Computed values

crystal & symmetry & case & observed & method & remark & result \\
\hline
zinc indium gallium oxide (ZnInGaO$_4$) & R3m, No. 160 & substitutional platinum on the zinc site & - & HSE & further charges may be stable & (3+/2+) triple donor level above the valence band 0.20 eV; (3+/2+) triple donor level below the conduction band 2.82 eV; (2+/1+) double donor level above the valence band 1.18 eV; (2+/1+) double donor level below the conduction band 1.85 eV; (1+/0) donor level above the valence band 2.13 eV; (1+/0) donor level below the conduction band 0.90 eV \\
PtSiSb & Pbca, No. 61 & vacant platinum site & - & HSE & - & (0/1-) acceptor level above the valence band 0.33 eV; (0/1-) acceptor level below the conduction band 0.06 eV \\
ordered BeGe$_{0.5}$Si$_{0.5}$As$_2$ & I-4, No. 82 & vacant silicon site & - & HSE & - & (1+/0) donor level above the valence band 0.14 eV; (1+/0) donor level below the conduction band 1.12 eV \\
wadsleyite (Mg$_2$SiO$_4$) & - & magnesium self-interstitial & - & r2SCAN with HSE06 band edges & further charges may be stable & (2+/0) transition level above the valence band 5.30 eV; (2+/0) transition level below the conduction band 1.33 eV \\
double perovskite Ba$_2$DySbO$_6$ & - & substitutional tungsten on the antimony site & - & r2SCAN with HSE06 band edges & further charges may be stable; 4f levels left out & (1+/0) donor level above the valence band 4.10 eV; (1+/0) donor level below the conduction band 1.54 eV; (0/1-) acceptor level below the conduction band 1.03 eV \\
monoclinic HfO$_2$ & - & substitutional niobium on the hafnium site complexed with an oxygen self-interstitial & - & HSE & Nb_Hf–O_i(+1) is lower with its parts further apart & (2+/1+) double donor level above the valence band 0.87 eV; (2+/1+) double donor level below the conduction band 4.85 eV; (1+/1-) transition level above the valence band 2.09 eV; (1+/1-) transition level below the conduction band 3.63 eV \\
BiSb$_3$Te$_6$ & Cm, No. 8 & hydrogen interstitial & - & HSE & - & (1+/1-) transition level above the valence band 0.35 eV; (1+/1-) transition level below the conduction band 0.17 eV \\
Ca4GeN4 & P21/c & Ni on Ge's site & - & HSE & - & (3+/2+) triple donor level above the valence band 0.31 eV; (3+/2+) triple donor level below the conduction band 2.14 eV; (2+/0) transition level above the valence band 1.08 eV \\
coesite (SiO$_2$) & - & copper interstitial & - & r2SCAN with HSE06 band edges & further charges may be stable & (1+/1-) transition level above the valence band 5.90 eV; (1+/1-) transition level below the conduction band 1.81 eV \\
amorphous Si3N4 & - & Se on Si's site, mean over sites & - & r²SCAN & the same calculation in HSE06 failed its lab check in oxides; a learned potential made the glass & (2+/1+) double donor level above the valence band -0.15 eV; (2+/0) transition level above the valence band -0.09 eV \\
CsCdP$_3$O$_9$ & Pnma, No. 62 & vacant oxygen site, crystallographic site 4c, frac. coords. [0.36, 0.25, 0.57] & - & DD-RSH-CAM & further charges may be stable & (2+/0) transition level above the valence band 4.33 eV; (2+/0) transition level below the conduction band 5.22 eV \\
3C-SiC & - & substitutional manganese on the silicon site & - & r2SCAN with HSE06 band edges & - & (1+/0) donor level above the valence band 1.55 eV; (1+/0) donor level below the conduction band 0.68 eV \\
monoclinic GeP & - & substitutional oxygen on the phosphorus site, crystallographic site 4i, (x, y, z) = (0.34, 0, 0.32) & - & HSE & further charges may be stable & (1+/1-) transition level above the valence band 0.36 eV; (1+/1-) transition level below the conduction band 0.75 eV \\
bismuth selenide (Bi$_2$Se$_3$) & C2/m, No. 12 & substitutional tin on the bismuth site, crystallographic site 4i, (x, y, z) = (0.02, 0, 0.29) & - & HSE & further charges may be stable & (1+/1-) transition level above the valence band 0.56 eV; (1+/1-) transition level below the conduction band 0.29 eV \\
TaPtGa & F-43m & Ga vacancy & - & HSE & further charges may be stable & (2-/3-) triple acceptor level above the valence band 1.04 eV; (2-/3-) triple acceptor level below the conduction band 0.59 eV \\
strontium tin sulfide (SrSn$_3$S$_4$) & Pm, No. 6 & hydrogen interstitial & - & HSE & - & (1+/1-) transition level above the valence band 0.55 eV; (1+/1-) transition level below the conduction band 0.53 eV \\
thallium hafnium selenide (Tl$_2$HfSe$_3$) & P2$_1$/m, No. 11 & thallium-on-selenium antisite defect, crystallographic site 2e, x/a = 0.45, y/b = 0.25, z/c = 0.29 & - & DD-RSH-CAM & - & (3+/2+) triple donor level above the valence band 0.34 eV; (3+/2+) triple donor level below the conduction band 0.75 eV; (2+/1+) double donor level above the valence band 0.62 eV; (2+/1+) double donor level below the conduction band 0.46 eV \\
wurtz-kesterite Ag$_2$CdSnS$_4$ & - & substitutional chromium on the tin site & - & DD-RSH-CAM & - & (0/1-) acceptor level above the valence band 0.88 eV; (0/1-) acceptor level below the conduction band 1.19 eV \\
Ba$_2$ZnSi$_2$O$_7$ & C2/c, No. 15 & vacant oxygen site, Wyckoff position 8f (0.2, 0.16, 0.76) & - & HSE & further charges may be stable & (2+/0) transition level above the valence band 2.81 eV; (2+/0) transition level below the conduction band 3.10 eV \\
rutile TiO2 & P42/mnm & Nb on Ti's site & TiO2 (phase not stated): defect level below the conduction band = 0.05 eV (for Nb, donor, approximate ionization energy) & r2SCAN with HSE06 band edges & further charges may be stable & (1+/0) donor level above the valence band 3.24 eV; (1+/0) donor level below the conduction band 0.14 eV \\
γ-MnP$_4$ & - & substitutional oxygen on the phosphorus site, crystallographic site 4a located at 0.2, 0.25, 0.44 & - & r2SCAN with HSE06 band edges & - & (1+/0) donor level above the valence band 0.83 eV; (1+/0) donor level below the conduction band 0.89 eV \\
NaCuTiS3 & Pnma & Mg on Cu's site & - & HSE & further charges may be stable & (1+/0) donor level above the valence band 0.57 eV; (1+/0) donor level below the conduction band 0.39 eV \\
zinc tungsten oxide (Zn$_2$WO$_4$) & C2/c, No. 15 & tungsten-on-zinc antisite defect & - & r2SCAN with HSE06 band edges & - & (0/2-) transition level above the valence band 1.58 eV; (0/2-) transition level below the conduction band 0.29 eV; (2-/3-) triple acceptor level above the valence band 1.61 eV; (2-/3-) triple acceptor level below the conduction band 0.26 eV \\
ordered Hf$_{0.25}$Zr$_{0.75}$O$_2$ & P1, No. 1 & substitutional niobium on the hafnium site & - & r2SCAN with HSE06 band edges & - & (1+/0) donor level above the valence band 3.98 eV; (1+/0) donor level below the conduction band 1.55 eV; (0/1-) acceptor level below the conduction band 1.19 eV \\
indium titanium oxide (In$_2$Ti$_2$O$_7$) & C2/m, No. 12 & vacant titanium site & - & r2SCAN with HSE06 band edges & further charges may be stable & (4+/3+) transition level above the valence band 1.03 eV; (4+/3+) transition level below the conduction band 3.84 eV \\
scheelite-type YVO$_4$ & - & vanadium self-interstitial & - & r2SCAN with HSE06 band edges & - & (5+/4+) transition level above the valence band 0.86 eV \\
Bi$_2$TeS$_2$ & R3m, No. 160 & vacant bismuth site, crystallographic site 3a located at 0, 0, 0.21 & - & HSE & - & (1+/3-) transition level above the valence band 0.62 eV; (1+/3-) transition level below the conduction band 0.54 eV \\
yttrium scandium nitride (Y$_2$ScN$_3$) & Immm, No. 71 & vacant nitrogen site, 4j site at (0.5, 0, 0.16) & - & HSE & By its imaginary polar vibration the perfect crystal would distort at 0 K, and these numbers are for the undistorted form & (3+/2+) triple donor level above the valence band 0.20 eV; (3+/2+) triple donor level below the conduction band 0.84 eV \\
bismuthinite (Bi2S3) & Pnma & Cl on S's site, site 4c at 0.21 0.25 0.31 & - & HSE & further charges may be stable & (1+/1-) transition level above the valence band 1.94 eV; (1+/1-) transition level below the conduction band 0.04 eV \\
ordered InAs$_{0.5}$P$_{0.5}$ & I-42d, No. 122 & phosphorus self-interstitial & - & HSE & - & (1+/0) donor level above the valence band 0.79 eV; (1+/0) donor level below the conduction band 0.12 eV \\
tetragonal perovskite BaTiO$_3$ & - & substitutional ruthenium on the titanium site & - & HSE & By its imaginary polar vibration the perfect crystal would distort at 0 K, and these numbers are for the undistorted form & (1+/0) donor level above the valence band 1.62 eV; (1+/0) donor level below the conduction band 1.73 eV; (0/1-) acceptor level above the valence band 2.12 eV; (0/1-) acceptor level below the conduction band 1.23 eV; (1-/2-) double acceptor level above the valence band 2.38 eV; (1-/2-) double acceptor level below the conduction band 0.97 eV \\
Cd4Te3Se & Pmm2 & Cd vacancy, site 1a at 0 0 0 & - & HSE & further charges may be stable & (2+/0) transition level above the valence band 0.30 eV \\